Computed values

the reaction CH2CHCC* → CHCHCC* + H* on Mo(111) / RPBE//rev-vdW-DF2 (remark: not checked against measurements) / reaction energy E_rxn, non-interacting separate adsorbates -0.24 eV
β-silicon nitride, selenium replacing nitrogen, nitrogen site having 3 silicon neighbours, mean distance 1.73 Å, excess of spin-up over spin-down worth 1 μB at charge +2 and 0 μB at charge +1, charge +1 relaxed to a metastable form / DD-r2SCAN (remark: such barriers missed their lab check, and real ones can be far lower) / classical hole capture barrier at charge +1 from the configuration coordinate diagram 0.00 eV / nonradiative hole capture barrier in the Marcus approximation, charge state +1 before capture 0.00 eV
adsorbed HCl on the hydroxylated (001) surface of monoclinic HfO2, with 7.6 bridging OH groups per nm², 0.95 intact molecules per nm² / HSE06-D3//r2SCAN+rVV10 (remark: not checked against measurements; at best metastable, as a reacted form is lower in r2SCAN+rVV10) / energy of adsorption, negative when adsorption is favorable -0.40 eV
Mg/Ti co-substituted wurtzite AlN with cation-site fractions of 16.7% Mg and 16.7% Ti, film orientation (0001), +2% biaxial strain, single quasi-random Al32Mg8Ti8N48 supercell, mono-domain / DFT-r2SCAN (remark: not checked against measurements) / elastic tensor component C11 306 GPa / elastic tensor component C12 118 GPa / elastic tensor component C13 116 GPa / elastic tensor component C33 197 GPa / elastic tensor component C44 113 GPa
low-density a-InGaZnO4 (ρ = 5.53 g/cm³), In atom (bonded to 5 O at 2.09 to 2.13 Å), undefected host, quenched structure no. 2 / DFT-r2SCAN (remark: such values missed their lab check, which had only other elements; a learned potential made the glass) / QCC C_Q for In-115 200 MHz / EFG tensor asymmetry 0.70
scandium trialuminide (Pm-3m, cubic), Ni replacing Sc at an intrinsic superlattice stacking fault with (111) fault plane, displacement vector 1/3[-1-12] / DFT-r2SCAN (remark: not checked against measurements; the reference site may not be converged; a lower structure may be missing) / ΔE_seg (site adjacent to the fault plane, nearest position, negative = segregation favored) -0.466 eV / change in fault energy per 1% of sites, estimated for a dilute random solid solution -8.3 mJ/m²
gaseous SnMe3(tBu) / PBE0-D3(BJ) / total dipole moment 0.05 D / highest occupied molecular orbital (HOMO) energy -6.70 eV / computed HOMO-LUMO separation 6.34 eV / zero-point correction 599.3 kJ/mol / absolute entropy at 298 K (standard state) 487 J/(mol K) / ω of the strongest IR band (harmonic) 3002 cm^-1
pair of neutral W and Tl atoms in vacuum, for the lowest state found, signed by the polarity of the thallium end / scalar-relativistic r2SCAN / dipole moment at a separation of 1 Å -4.00 D / dipole moment at a separation of 1.1 Å 0.19 D / dipole moment at a separation of 1.2 Å -0.25 D / dipole moment at a separation of 1.3 Å -2.68 D / dipole moment at a separation of 1.4 Å -2.20 D / dipole moment at a separation of 1.5 Å -3.17 D
a-SiO2 with OH:Si = 1:6 (Si36O75H6 cell), reaction Si-O + NH3 → Si-NH2 + H-O of one molecule with one Si-O bond, one typical bond, r = 1.61 Å, θ(Si–O–Si) = 156°, nearest neighbors of attacked Si: 4 O, of leaving O: 2 Si / r2SCAN+rVV10 (remark: this method missed its lab check on reaction energies; the glass is a bond-switching model) / reaction free energy (25 °C, 1 bar of each gas) 1.56 eV / reaction free energy (400 °C, 1 bar of each gas) 2.16 eV / reaction free energy (900 °C, 1 bar of each gas) 2.90 eV
porous organosilicate glass (SiCOH) with a CH3:Si ratio of 2:3 (Si27C18O45H54 model), reaction Si-CH3 + HF → Si-F + CH4 of one molecule with one Si-CH3 bond, at one 1.84 Å bond picked for a low transition state, with the attacked Si bonded to O at 1.62, O at 1.62, O at 1.63 and C at 1.84 Å, and the leaving C to H at 1.09, H at 1.09, H at 1.10 and Si at 1.84 Å at angles of 110°, 111° and 111° to the bond / r2SCAN+rVV10 (remark: this method missed its lab check on reaction energies; the glass is a bond-switching model) / reaction Gibbs energy including by-product desorption to the gas phase at 25 °C and 1 bar of each gas -1.57 eV / reaction Gibbs energy including by-product desorption to the gas phase at 400 °C and 1 bar of each gas -1.53 eV / reaction Gibbs energy including by-product desorption to the gas phase at 900 °C and 1 bar of each gas -1.43 eV
monoclinic ZrO2(-111) hydroxylated to 4.5 bridged OH groups/nm², C atom (bonded to O and 2 C, and to O of the surface) of intact adsorbed acetylacetone (enol), adsorption density 0.75 nm⁻² / r2SCAN ΔSCF on r2SCAN+rVV10 geometries (remark: its lab check passed, but had no case like this; at best metastable, as a reacted form is lower; a bond of the surface opens) / BE(C 1s) relative to E_vac of the surface prior to adsorption (single-line experimental calibration) 292.89 eV
gas-phase dissociative electron attachment e⁻ + ScCl2(OMe) → ScCl(OMe)⁻ + Cl / PBE0-D3(BJ)//ωB97X-D3(BJ) (remark: not checked against measurements) / thermodynamic threshold energy at 0 K 4.32 eV
electron-impact cracking of C2F5COF gas to CF2CFO⁺ + CF3 + 2e⁻, parent molecule: pentafluoropropionyl fluoride / B2GP-PLYP-D3(BJ)//ωB97X-D3(BJ) (remark: this method's mean absolute error is over its lab check's limit) / thermodynamic threshold energy at 0 K 13.05 eV
the gas-phase reaction InMe2(OPh) → InMe2 + OPh / a collision-limit estimate on ωB97M-V//PBE0-D3(BJ) (remark: not checked against measurements) / log10 of the upper-bound first-order rate constant (s⁻¹) in the high-pressure limit at 200 °C -12.2 / log10 of the upper-bound first-order rate constant (s⁻¹) in the high-pressure limit at 300 °C -6.7 / log10 of the upper-bound first-order rate constant (s⁻¹) in the high-pressure limit at 400 °C -2.8
the gas-phase dissociation AlMe(NEtMe) → AlMe + NEtMe / PBE0-D3(BJ)//ωB97X-D3(BJ) (remark: not checked against measurements) / BDE at 0 K 2.37 eV
(001)-oriented SrRuO3/P4mm-BaTiO3/SrRuO3 heterostructure with RuO2-terminated electrodes under short-circuit boundary conditions, 17 cation planes thick, ending in BaO, cubic perovskite SrRuO3 strained to fit the film, abrupt single-domain model, with La in place of all the outermost cations at its top interface, polarized away from the top interface / r2SCAN+rVV10 (remark: not checked against measurements; sensitive to spin; a band edge is near the Fermi level in r2SCAN+rVV10, so carriers may spill into the film) / D at the film center 31.3 μC/cm²
perovskite CaTiO3 with 1 N for O and 1 F for O in 8 formula units, lowest arrangement found, stress-free, space group P1, pseudocubic axes a ≤ b ≤ c / DFT-PBEsol (remark: the same calculation in PBEsol on the r2SCAN+rVV10 structure missed its lab check) / optical dielectric constant ε_opt (E ∥ a) 6.10 / high-frequency dielectric constant along b 6.12 / high-frequency relative permittivity parallel to the c axis 5.98
4H-SiC (P63mc), interstitial W, 4H polytype, charge 0 / DFT-r2SCAN (remark: such values missed their lab check) / initial-state chemical shift of the C 1s binding energy with respect to the defect-free host, averaged over 3 atoms located 2.2 Å from the center of the defect 0.26 eV / initial-state chemical shift of the C 1s binding energy with respect to the defect-free host, averaged over 3 atoms located 2.3 Å from the center of the defect 0.67 eV
Ru(tmm)(CO)3 adsorbed on Al-terminated RuAl(100) precovered with 14.9 Al per nm², 1.61 nm² cell, tmm: trimethylenemethane / RPBE//rev-vdW-DF2 (remark: the same calculation in rev-vdW-DF2 missed its lab check on clean surfaces; the surface itself rearranges; an adsorbed state may be short-lived; the layer is metastable; it binds differently on the clean surface) / ΔE_ads relative to the clean surface (positive = weaker adsorption) 1.28 eV
the reactant complex of the gas-phase reaction MoCl5 + cyclo[NHSiH2NHSiH2] → Mo(cyclo[NSiH2NHSiH2])Cl4 + HCl, doublet; second reactant: a molecular model of a silazane ring of two Si; surface modeled: silicon nitride / ωB97X-D3(BJ) / Mo-Cl internuclear distance for the bond broken in going from reactants to products 2.30 Å / MBO of the Mo–Cl bond that breaks in the reaction 1.11 / H-N internuclear distance for the bond broken in going from reactants to products 1.02 Å / MBO of the H–N bond that breaks in the reaction 0.88 / Mo–N distance (bond formed in the reaction) 2.22 Å / Mayer bond order for the molybdenum–nitrogen bond established in the course of the reaction 0.47
TiSi2 (Cmcm), slip by [100] on (001), between atomic planes 1.78 Å apart, axes a < c < b / LDA on r2SCAN geometries (remark: not checked against measurements) / γus (normal relaxation only) 2052 mJ/m²
BaPd2P4 (I4/mmm, tetragonal), r²SCAN geometry / LAK / ρ₀λ product along a (constant mean free path approximation) 31.1 ×10⁻¹⁶ Ω m² / c-axis ρ₀λ figure of merit in the constant-mean-free-path approximation 40.1 ×10⁻¹⁶ Ω m² / ρ0λ from the directionally averaged conductivity in the constant-mean-free-path approximation 33.6 ×10⁻¹⁶ Ω m²
BaTiO3 (perovskite) with vacancy concentrations of 1/8 V_Ba and 1/8 V_O per formula unit, most stable configuration found, fully relaxed, monoclinic Cm, pseudocubic a ≤ b ≤ c / DFT-PBEsol (remark: not checked against measurements; includes local shifts around the defects) / site-averaged Ti polar displacement δa 0.035 Å / site-averaged Ti polar displacement δb 0.035 Å / average polar displacement of Ti along c 0.129 Å
the gas-phase dissociation HfCl3(NH3) → HfCl3 + NH3 / CCSD(T)//ωB97X-D3(BJ) (remark: not checked against measurements) / BDE at 0 K 1.00 eV